First-principles data

According to r²SCAN, As1 Ba1 S3 [#14] has an enthalpy of formation of -1.17 eV atom⁻¹.
According to r²SCAN, NaCa4Nb3S12 [P21/c] has an enthalpy of formation of -1.60 eV atom⁻¹.